First-principles data

| compound | system | functional | remark | nuclear quadrupole coupling constant C_Q of ¹⁷O [MHz] |
|---|---|---|---|---|
| a-InGaZnO₄ cooled at a rate of 270 × 10¹² K/s | O atom (bonded to 2 In and 1 Ga at 1.84 to 2.13 Å), defect-free, quenched sample 8 | r2SCAN with semicore states | such values missed their lab check; a learned potential made the glass | 5.09 |